Computed values

DFT-PBEsol gives trigonal NbBiI (P3m1, no. 156) an electronic DOS in a window of about ±0.2 eV centered on the Fermi energy of 1.101 states/eV per atom and a Fermi velocity averaged over the Fermi surface of 2.619 10⁵ m/s.

DFT-r2SCAN gives ZrTaN2 (P4/mmm) an electronic DOS in a window of about ±0.2 eV centered on the Fermi energy of 0.383 states/eV per atom.

DFT-r2SCAN gives trigonal PtBi2 (P31m, no. 157) an electronic DOS in a window of about ±0.2 eV centered on the Fermi energy of 0.369 states/eV per atom.

rev-vdW-DF2 gives rhombohedral MnNiSe2 (R3m, no. 160) an electronic DOS in a window of about ±0.2 eV centered on the Fermi energy of 0.522 states/eV per atom, a Fermi velocity averaged over the Fermi surface of 3.419 10⁵ m/s, a spin polarization around the Fermi energy of 46.25 % and a maximum local spin moment of 3.178 μB.